Simulation summary

With PBEsol (partly with r2SCAN force constants) + T-matrix and Boltzmann transport, we obtain for a gold-on-silicon substitution in beta-carborundum (charge q = 0, 2S = 3, n_def = 1×10²⁰ cm⁻³) (remark: the same calculation in r2SCAN missed its lab check; leaves out scattering by the defect's spin or reorientation; from a small supercell, whose images affect the defect strongly) a mean rate of pure mass-difference scattering of phonons by defects at 2 THz of 4.8 ns⁻¹, a mean rate of pure mass-difference scattering of phonons by defects at 3 THz of 77 ns⁻¹, a mean rate of pure mass-difference scattering of phonons by defects at 4 THz of 800 ns⁻¹, a mean rate of pure mass-difference scattering of phonons by defects at 6 THz of 110 ns⁻¹, a mean rate of pure mass-difference scattering of phonons by defects at 8 THz of 64 ns⁻¹ and a mean rate of pure mass-difference scattering of phonons by defects at 12 THz of 69 ns⁻¹.